Simulation summary

- MoPt$_5$Cu$_4$ (#123), (101) facet, 5.4 Å thick film: r2SCAN meta-GGA E$_{vac}$ − E$_F$ 5.03 eV
- IrNiSi (#129), (001) facet, 11.9 Å thick film: DFT (PBEsol) E$_{vac}$ − E$_F$ 5.25 eV